Simulation summary

Task: estimate the r2SCAN+rVV10 result for LaOCl(001) [P4/nmm] on a K2S(110) [Fm-3m] substrate.
Answer: interface separation energy 0.295 J/m^2, shortest interfacial contact distance 2.99 Å and interfacial dipole 1.01 eV

Q: What does r2SCAN+rVV10 give for CaO2(001) [I4/mmm] on a Cu2ZnSnS4(001) [I-4] substrate?
A: The interface separation energy is 0.623 J/m^2, the shortest interfacial contact distance is 1.98 Å and the interfacial dipole is -1.11 eV.

Task: estimate the r2SCAN+rVV10 result for BP(110) [F-43m] on a CuInTe2(110) [I-42d] substrate.
Answer: interface separation energy 0.924 J/m^2, shortest interfacial contact distance 2.18 Å and interfacial dipole 0.812 eV

Q: What does r2SCAN+rVV10 give for SnO2(110) [P4_2/mnm] on a GaN(10-10) [P6_3mc] substrate?
A: The interface separation energy is 1.39 J/m^2, the shortest interfacial contact distance is 1.84 Å and the interfacial dipole is 0.977 eV.